Calculated properties

B2 TiRu, Fe_Ru center, on 1 of 16 sublattice sites by PBEsol+DMFT -> maximum PM-phase persistent d-shell moment 0.170 Bohr magnetons, maximum instantaneous local moment of a d shell 1.725 Bohr magnetons
Co2Ni2InSb(11-20) slab (space group #187), film 8.5 angstroms in thickness by PBEsol+DMFT (remark: not the ground state) -> maximum PM-phase persistent d-shell moment 1.079 Bohr magnetons, maximum instantaneous local moment of a d shell 1.656 Bohr magnetons, effective mass enhancement 2.645
Hf2TaNbC4 (space group I4/mmm), neutral Hf vacancy, 32-atom cell by PBEsol+DMFT -> maximum PM-phase persistent d-shell moment 0.058 Bohr magnetons, maximum instantaneous local moment of a d shell 1.643 Bohr magnetons
Fe4Pt2Pd3(100) slab (space group #12), film 4.0 angstroms in thickness by PBEsol+DMFT -> maximum PM-phase persistent d-shell moment 3.024 Bohr magnetons, maximum instantaneous local moment of a d shell 3.105 Bohr magnetons
Cs2TlTiCl6 (space group #148), neutral V_Cs center, supercell of 30 atoms by PBEsol+DMFT -> maximum PM-phase persistent d-shell moment 1.988 Bohr magnetons, maximum instantaneous local moment of a d shell 2.207 Bohr magnetons
ScHfCo2 (space group #123) by PBEsol+DMFT -> maximum PM-phase persistent d-shell moment 0.383 Bohr magnetons, maximum instantaneous local moment of a d shell 1.460 Bohr magnetons
cubic BaFeO3, Ga_Fe center, on 1 of 7 sublattice sites by PBEsol+DMFT -> maximum PM-phase persistent d-shell moment 3.671 Bohr magnetons, maximum instantaneous local moment of a d shell 3.834 Bohr magnetons
CaMg4Ir (space group #51), Mn_Ir center, on 1 of 4 sublattice sites by PBEsol+DMFT -> maximum PM-phase persistent d-shell moment 3.167 Bohr magnetons, maximum instantaneous local moment of a d shell 3.300 Bohr magnetons